Computed values

Task: estimate the r2SCAN+rVV10 result for a Cl atom (bonded to Ga of the surface) of the adsorbed product of the step HfCl4 → HfCl3* + Cl* on bare GaAs(110) (coverage 0.74 per nm²) (remark: the product may have lower forms).
Answer: adsorbate–surface Cl–Ga bond length 2.19 Å and Δz above the uppermost heavy atom of the adsorbate-free surface 1.6 Å

Task: estimate the r2SCAN+rVV10 result for Co(0001)-supported Cu3 cluster (most favorable adsorption geometry found, cluster unreacted with the surface) (remark: this method missed its lab check).
Answer: cluster binding energy per atom vs. separated adatoms on the surface (positive = bound) 0.24 eV, dissociation energy for loss of one atom as an isolated adatom 0.49 eV, energy per metal atom referenced to the bulk phase of the metal 0.52 eV and E_b = (E_slab + n E_atom − E_cluster/slab)/n 3.61 eV

Task: estimate the DFT-r2SCAN result for the recoil ejection of SiCl3 from the surface of bare p(2×2) buckled-dimer (100) surface of silicon modified by adding 10.2 chlorine atoms per square nanometer (center-of-mass impulse on SiCl3 along the outward normal, with its Si atom 1.03 Å below the highest atom and 1 Si-Si bond to the substrate, cell area 1.18 nm², T = 0 K) (remark: on a coarse k-mesh that may miss the band edges).
Answer: calculated electronic band gap of the surface slab before the recoil impulse 1.76 eV

Task: estimate the HSE06 on r2SCAN geometries result for a Ga atom (neighbours O at 1.83, 1.85 and 1.94 Å; H at 1.59 Å; nearest metal Ga at 3.02 Å; 1.59 Å from the defect) at an O vacancy holding one H (charge +1; as H on metal; the missing O was bonded to 2 Ga and 1 Zn; nearest metals Ga at 1.8 Å, Zn at 2.0 Å, Ga at 2.7 Å, Zn at 3.1 Å and Zn at 3.6 Å) in reduced-density amorphous InGaZnO4 (ρ = 5.24 g cm⁻³) (remark: such values missed their lab check; a learned potential made the glass).
Answer: gallium-71 quadrupolar coupling C_Q 17.2 MHz and quadrupolar asymmetry 0.82

Task: estimate the ωB97M-V//ωB97X-D3(BJ) result for the gas-phase DEA reaction CoHF + e⁻ → CoF⁻ + H (remark: not checked against measurements).
Answer: 0 K thermochemical threshold energy 1.46 eV

Q: What does r2SCAN ΔSCF on HSE06 geometries give for an O atom (bonded to 2 Si at 1.61 to 1.68 Å with an angle of 150°; 2.5 Å from the defect's centre; 0.1 Å into the Si0.75Ge0.25 from the interface) at interstitial H (charge +1; 1.0 Å into the Si0.75Ge0.25 from the interface) in a stack of SiO2/Si0.75Ge0.25(001) strained to Si (remark: atoms' shifts narrowly missed their lab check; one small model of the interface; the alloy is an ordered stand-in; includes this model's interface dipole)?
A: The O 1s binding energy shift relative to the average inside the defect-free amorphous SiO2 is -0.29 eV.

Q: What does DFT-r2SCAN give for the recoil ejection of F from the surface of initially bare α-quartz SiO2(0001), closed by siloxane bridges, then modified (added HF: 0.7 per nm²) (F recoil perpendicular to and away from the surface, outermost site, 1 F–Si surface bond, cell area 1.44 nm², 0 K)?
A: The pre-kick F-Si surface-attachment bond length is 1.57 Å, the q(F) of the kicked atom (Bader partitioning, before recoil) is -0.83 e and the avg. Bader charge (bonded Si neighbors, pre-kick) is 3.25 e.

Q: What does DFT-r2SCAN give for a W interstitial defect in 3C-SiC (F-43m)?
A: The tungsten Bader net charge at a total defect charge of +4 is 1.01 e, the tungsten Bader net charge at a total defect charge of +3 is 0.68 e, the tungsten Bader net charge at a total defect charge of +1 is 0.25 e and the tungsten Bader net charge at a total defect charge of 0 is 0.03 e.

Q: What does harmonic transition-state theory on RPBE//rev-vdW-DF2 give for the reaction Mo(PhEt)* → Mo(cyclo[C(CHCH3)CHCHCHCHCH])* + H* on Mo(111) (PhEt: ethylbenzene)?
A: The log10 of the forward rate constant in s⁻¹ at 200 °C is 3.2, the log10 of the forward rate constant in s⁻¹ at 300 °C is 4.7, the log10 of the forward rate constant in s⁻¹ at 400 °C is 5.8 and the log10 of the backward rate constant in site⁻¹ s⁻¹ at 300 °C and unit coverages is 3.7.

Q: What does ωB97M-V//ωB97X-D3(BJ) give for gaseous AgI (name: silver monoiodide)?
A: The contribution of silver 5s atomic orbitals to the molecular orbital holding the excess electron in the relaxed anion is 72 %, the contribution of iodine 5p atomic orbitals to the molecular orbital holding the excess electron in the relaxed anion is 13 %, the fraction of the relaxed anion's excess-electron orbital outside the occupied free-atom shells is 12 % and the r.m.s. radius of the attached electron's orbital in the geometry-optimised anion is 2.4 Å.

Q: What does HSE06 on r2SCAN geometries give for an In atom (bonded to 6 O; 3.55 Å from the defect) at an O vacancy (charge +2; the missing O was bonded to 1 In and 2 Ga; nearest metals Ga at 2.2 Å, In at 2.6 Å, Ga at 3.0 Å, Zn at 3.4 Å and In at 3.5 Å) in amorphous oxide with a metal composition of In:Ga:Zn = 1:3:2 (remark: such values missed their lab check, which had only other elements; a learned potential made the glass; includes a lasting rearrangement of the glass)?
A: The ¹¹⁵In C_Q is 132 MHz.

Task: estimate the DD-PBE0 result for substitutional N on the O site in amorphous In-Zn-O (In:Zn = 5:1) (O site, d(O–Zn) = 1.97, 2.01 Å and d(O–In) = 2.16, 2.18 Å in the defect-free cell, E_F = E_CBM, chemical potentials from ½N2 and ½O2) (remark: a learned potential made the glass; not checked against measurements, and a related check on crystals missed; a single hole may be bound too weakly; one site in one model).
Answer: E^f (q = 0) 4.94 eV

Q: What does transition-state theory on r2SCAN+rVV10 give for Mo(CO)6 adsorbed on a full inhibitor layer of 1-hexyne (bound by BuCCH → C6H9* + ½ H2; 5.4 per nm²), less one molecule per cell, on bare W(110) (1.48 nm² cell) (remark: not checked against measurements; its electronic state is in doubt; with estimated vibrations)?
A: The molecular desorption activation energy from the local Arrhenius slope at 250 °C is 0.37 eV, the log10(ν_des / s⁻¹) for desorption of the intact molecule at 250 °C is 16.4, the log10 of the rate constant for non-dissociative desorption in s⁻¹ at 150 °C is 12.0 and the log10 of the rate constant for non-dissociative desorption in s⁻¹ at 250 °C is 12.9.

Q: What does transition-state theory on r2SCAN+rVV10 give for isopropoxodimethylaluminium adsorbed on a full inhibitor layer of bis(dimethylamino)dimethylsilane (bound by SiMe2(NMe2)2 → SiC6H17N2* + ½ H2; 1.9 per nm²) on pristine Ru(0001) (lateral cell area 1.57 nm², under 10 Pa of gas) (remark: not checked against measurements; with estimated vibrations)?
A: The base-10 logarithm of the equilibrium fractional coverage of the intact adsorbate at 250 °C, without reactions is -3.1.

Task: estimate the rev-vdW-DF2 result for solid Cu(C8H14NO)2 (C8H14NO has SMILES CC([O-])=CC(C)=NC(C)C) (molecular crystal, SG C2/c, 2 f.u./primitive cell) (remark: this method missed its lab check on differences between like compounds).
Answer: ZPE correction to the sublimation energy -3.0 kJ/mol

Task: estimate the DFT-r2SCAN result for an extra Mo atom in amorphous HfSiO4 (charge 0, mean over cells' lowest sites) (remark: this method missed its lab check; a learned potential made the glass; charge or spin leaves the guest in some cells).
Answer: nearest-neighbor distance of Mo 2.09 Å

Task: estimate the ωB97M-V//PBE0-D3(BJ) result for the gas-phase reaction TiCl2(NH2)2 → TiCl(NH2)2 + Cl.
Answer: bond dissociation enthalpy (BDE) at 298 K 396.6 kJ/mol, Gibbs energy change on reaction at 298 K and 1 bar 356 kJ/mol, Gibbs energy change on reaction at 500 K and 1 bar 328 kJ/mol and Gibbs energy change on reaction at 700 K and 1 bar 300 kJ/mol

Q: What does HSE06 ΔSCF on r2SCAN+rVV10 geometries give for a surface O atom (bonded to H and 2 La, and to Zr of the adsorbate; donating an H bond to O; 0.1 Å above the adsorbate-free surface's top heavy atom) beside the adsorbed product of the step O-H* + ZrCp(NMe2)3 → O-Zr(C5H5)(NMe2)2* + HNMe2 on hydroxylated hexagonal La2O3(0001), with 10.0 OH per nm² (coverage 0.83 per nm²) (remark: its lab check passed, but had no case like this; one of several forms of this termination; the surface is metastable, as it has a lower form; the product may have lower forms; a little less sure, as it converged slowly)?
A: The E_B(O 1s) (adsorbate-free surface E_vac = 0, calibrated to one experimental line) is 534.57 eV.

Task: estimate the DFT-r2SCAN result for migration of the Ni interstitial in Ge (path: the lowest for long-range travel, charge 0) (remark: an unconfirmed saddle).
Answer: activation barrier for hopping 0.35 eV

Task: estimate the DFT-HSE06 result for the H–H complex (H(i)–H(i)) in AlN (ground-state structure at each charge state q) (remark: the pair may not be bound; not checked against measurements).
Answer: ΔV_rel (q = +2, E_F = E_V) 9.1 Å3, defect relaxation volume in charge state +2 at E_F = E_CBM 23.1 Å3, change in formation energy per unit tensile biaxial strain in the (001) plane for charge state +2 with the Fermi level at the valence band maximum 23 meV/%, lowest slope of formation energy vs. tensile strain among defect orientations, uniaxial stress along [100], charge +2, Fermi level at the valence band maximum -10 meV/% and maximum strain derivative of the defect formation energy over orientations, uniaxial tension along [100], charge state +2, Fermi level at the VBM 17 meV/%

Q: What does DFT-HSE06 give for Nb on Hf's site in monoclinic HfO2 (P21/c) (net spin 0 μB at charge +1 and 1 μB at charge 0)?
A: The (+1/0) level relative to the valence band maximum is 3.76 eV and the (+1/0) level's depth below the conduction band minimum is 1.96 eV.

Task: estimate the a collision-limit estimate on r2SCAN-D4//PBE0-D3(BJ) result for the gas-phase reaction InCl2(NHEt) → InCl2 + NHEt (remark: not checked against measurements).
Answer: log10 of the upper-bound first-order rate constant (s⁻¹) in the high-pressure limit at 200 °C -6.7, log10 of the upper-bound first-order rate constant (s⁻¹) in the high-pressure limit at 300 °C -2.2 and log10 of the upper-bound first-order rate constant (s⁻¹) in the high-pressure limit at 400 °C 1.0

Task: estimate the CCSD(T)//ωB97X-D3(BJ) result for the reaction CHI3(g) + e⁻ → CI3⁺(g) + H⁻(g) + e⁻ (remark: not checked against measurements).
Answer: 0 K thermochemical threshold energy 10.59 eV

Task: estimate the RPBE//rev-vdW-DF2 result for the reaction iPr-dad* → CH3CH(CH3)NCHCHNC(CH3)CH3* + H* on Ni/Si-terminated NiSi(111) (iPr-dad: 1,4-diisopropyl-1,4-diazabutadiene).
Answer: E_TS relative to the gas-phase reactant 0.05 eV